Computed values

- Hf3 Ni1 Si3 [C2/m]: r2SCAN+rVV10 work of adhesion to Cu(111) by r2SCAN+rVV10 2.98 J/m², energy of the interface with Cu(111) by r2SCAN+rVV10 0.99 J/m², wetting ratio with Cu(111) by r2SCAN+rVV10 0.80
- HfS₂(0001) [P3̄m1]/PbSe(100) [Fm3̄m] stack: r2SCAN+rVV10 work of separation 0.355 J/m², shortest distance across 3.45 Å, interface dipole 0.579 eV
- Nb₂B₃(010) [Cmcm]/Ba₂NF(0001) [R3̄m] stack: r2SCAN+rVV10 (remark: this method failed a lab check: work of separation) work of separation 1.26 J/m²
- Ag(111) [Fm3̄m]/Ag₂BaGeS₄(110) [I4̄2m] stack, fit 3: r2SCAN+rVV10 shortest distance across 2.56 Å, interface dipole 0.367 eV
- Fm-3m ThP(100) on R-3c AlF3(11-20): r2SCAN+rVV10 with HSE06 band edges (remark: this method failed a lab check: a barrier's change between two metals on one substrate) electron barrier 1.91 eV, hole barrier 8.84 eV
- Mg(101̄1) [P6₃/mmc]/Y₂SiO₅(101̄) [C2/c] stack: r2SCAN+rVV10 shortest distance across 2.01 Å, interface dipole 0.959 eV
- single-layer MoSSe (S side down) in contact with Hf(0001): r2SCAN+rVV10 (remark: the sheet didn't stay whole) unrelaxed work of separation 3.40 J/m², spacing 1.74 Å, work function of the contact 4.51 eV, change of vacuum level on adding the sheet -0.188 eV
- BaMg₂As₂(0001) [P3̄m1] on Si(100) [Fd3̄m], fit 4: r2SCAN+rVV10 with HSE06 band edges valence offset (film less substrate) -0.427 eV, conduction offset (film less substrate) 0.0304 eV
- LaPb₃(100) [Pm3̄m]/SrZrN₂(101̄4) [R3̄m] stack: r2SCAN+rVV10 (remark: this method failed a lab check: work of separation) work of separation 1.46 J/m²
- TaAs(103) [I4₁md]/CaS(100) [Fm3̄m] stack, fit 2: r2SCAN+rVV10 shortest distance across 2.64 Å, interface dipole 1.27 eV
- 2L-Mg₂Al₂Te₅: r2SCAN+rVV10 normal stiffness 29.7 GPa/nm, shear stiffness 8.35 GPa/nm, gap between the layers' outermost nuclei 3.57 Å
- AlB2-type ZrB₂, species: Al, start: crystal: r2SCAN meta-GGA energy given off on taking up solid Al 0.00 eV per Al atom, mass that the first step takes up as Al 0.0 %
- Ti₃AlN(100) [Pm3̄m]/TiN(100) [Fm3̄m] stack: r2SCAN+rVV10 work of separation 4.06 J/m², shortest distance across 2.01 Å, contact potential 1.06 eV
- Ibam SiS2(010) on P-3m1 MgAl2C2(0001): r2SCAN+rVV10 work of separation 0.232 J/m², shortest distance across 3.02 Å, interface dipole -0.264 eV
- NbSe₂(0001) [P6₃/mmc]/Pt₂Si₃(0001) [P6₃/mmc] stack: r2SCAN+rVV10 shortest distance across 2.50 Å, contact potential 1.37 eV
- NbN(101̄0) [P6̄m2]/MgSe(100) [Fm3̄m]: r2SCAN+rVV10 with HSE06 band edges (remark: this method failed a lab check: a barrier's change between two metals on one substrate) electron barrier 2.40 eV, hole barrier 0.136 eV
- Pd₃Sn(110) [Pm3̄m]/V₃Sn(110) [Pm3̄n] stack: r2SCAN+rVV10 work of separation 4.86 J/m², shortest distance across 2.46 Å, contact potential 0.495 eV
- R-3m TlBiTe2(10-14) on P42/mnm SnO2(100): r2SCAN+rVV10 with HSE06 band edges valence offset (film less substrate) 2.73 eV, conduction offset (film less substrate) 0.0773 eV
- bilayer with WSe₂ on top of MoSi₂N₄: r2SCAN+rVV10 with HSE06 band edges electron barrier from the lower sheet into the upper 0.0939 eV
- MoSe₂(0001) [P6₃/mmc]/RbLuO₂(101̄4) [R3̄m] stack, fit 2: r2SCAN+rVV10 work of separation 0.361 J/m², shortest distance across 3.35 Å, interface dipole 0.712 eV
- CdSe(101̄0) [P6₃mc]/BaMoO₄(101) [I4₁/a] stack: r2SCAN+rVV10 work of separation 0.474 J/m², shortest distance across 2.27 Å, interface dipole 1.79 eV
- LaMg(100) [Pm3̄m]/HfSe₃(001) [P2₁/m]: r2SCAN+rVV10 with HSE06 band edges (remark: this method failed a lab check: a barrier's change between two metals on one substrate) electron barrier -0.0257 eV, hole barrier 0.852 eV
- Rb₂Se(111) [Fm3̄m]/LiCoO₂(0001) [R3̄m] stack: r2SCAN+rVV10 work of separation 0.911 J/m², shortest distance across 2.75 Å, interface dipole -0.338 eV
- As1 Ba2 Mg1 P1 [Cmc2₁]: evGW0 from r2SCAN least direct gap by evGW0 1.85 eV